First-principles data

ordered Hf0.5Zr0.5O2 [Pc], H_i-Ta_Hf, polar orthorhombic phase, Hf and Zr in alternate (001) planes, charge -2, C1 symmetry, local vibrational mode: the 3rd highest of 3 by RPBE at r2SCAN's lattice → harmonic wavenumber 822 cm-1
polar o-ZrO2 with 9.38% of the cations replaced by Ni and 4.69% of the O sites left vacant as compensation, cell relaxed to zero stress, single Zr29Ni3O61 SQS, all units switched together through Pbcm, oxygen penetrating the cation planes by r2SCAN+rVV10 (remark: this method missed its lab check; real films switch at far lower fields) → intrinsic coercive field from the path's steepest slope (forward) 16.2 MV/cm, intrinsic coercive field from the path's steepest slope (backward) 10.0 MV/cm
monoclinic gallium oxide, point defect Sb_Ga, octahedral Ga position, charge q = 0, isotropic average by PBEsol (partly with r2SCAN force constants) + T-matrix and Boltzmann transport (remark: the same calculation in r2SCAN missed its lab check) → threshold defect concentration (lowering the lattice thermal conductivity at 300 K by 10%) 2.3e+19 cm⁻³, threshold defect concentration (lowering the lattice thermal conductivity at 300 K by 50%) 4.2e+20 cm⁻³
gas-phase DEA reaction ScOBr + e⁻ → ScBr + O⁻ by B2GP-PLYP-D3(BJ)//ωB97X-D3(BJ) (remark: not checked against measurements; a ground state's spin is unsure) → thermochemical threshold energy at 0 K 5.88 eV
yttrium-doped wurtzite AlN (16.7% of cation sites), (0001) epitaxial film, +2% biaxial strain, alloy modeled by one Al40Y8N48 SQS by r2SCAN+rVV10 → mean Born effective charge of Al (perpendicular to c) 2.58 e, mean Born effective charge of Al (along c) 2.72 e, mean Born effective charge of Y (perpendicular to c) 3.16 e, mean Born effective charge of Y (along c) 3.47 e, mean Born effective charge of N (perpendicular to c) -2.68 e, mean Born effective charge of N (along c) -2.85 e
CH3C(C)CH2 adsorbed on the Ru(0001) surface by RPBE//rev-vdW-DF2 (remark: the same calculation in rev-vdW-DF2 missed its lab check) → formation energy (against CH4(g) and H2(g)) 4.05 eV
gaseous POBr3, name: tribromooxophosphorus by ωB97M-V//ωB97X-D3(BJ) → Br 4p share of the extra electron's orbital in the relaxed anion 61 %, P 3s share of the extra electron's orbital in the relaxed anion 23 %, P 3p share of the extra electron's orbital in the relaxed anion 8 %, root-mean-square radius of the extra electron's orbital in the relaxed anion 2.5 Å
tungsten at the Σ5 (310)[001] symmetric tilt grain boundary in bcc molybdenum, one solute per 0.78 nm² of boundary area by RPBE (remark: the same calculation in r2SCAN missed its lab check) → segregation energy from a substitutional site in bulk Mo (negative if bound) (most stable site) 0.02 eV
a free-standing (010) film of 6 cation layers cut from polar orthorhombic (Pca21) HfO2, polar axis c, with 2 NH3 taken up on each face per 26 Å² cell by one-shot HSE06 on r2SCAN+rVV10 orbitals and geometries (remark: not checked against measurements; sensitive to the arrangement of H; the k-mesh can miss a band edge) → ionisation energy (mean of both faces) 5.53 eV
alpha-alumina [R-3c], H_i-Y_Al, charge +1, C1 symmetry, atom: the defect's H, with 1 O as neighbours by r2SCAN → on-site force constant (stiffest axis, with all other atoms held) 37.1 eV/Å², on-site force constant (middle axis, with all other atoms held) 5.46 eV/Å², on-site force constant (softest axis, with all other atoms held) 2.25 eV/Å², harmonic zero-point energy with H less that with D 91 meV
Ga DB (As_2O back-bonded) near Al2O3/In0.5Ga0.5As(001) with cation termination, 0.5 Å into the In0.5Ga0.5As from interface 2, the lower cation-terminated (001) face of In0.5Ga0.5As against Al2O3, total charge 0, reaction: Ga-H + H′2 → Ga-H′ + HH′ by HISS + transition-state theory with a kT/h prefactor (remark: one path at one site in one model; the reactants have a lower arrangement; not checked against measurements) → log10 of the zero-point-corrected forward rate per second (at 125 °C) 9.8, log10 of the zero-point-corrected forward rate per second (at 400 °C) 11.3
germanium, point defect Mg_i, lowest-energy state along the hop path by PBEsol (remark: the same calculation in r2SCAN missed its lab check) → isotropic principal value of the elastic dipole (positive if it expands the crystal) (charge +2, Fermi level at the valence band top) 8.5 eV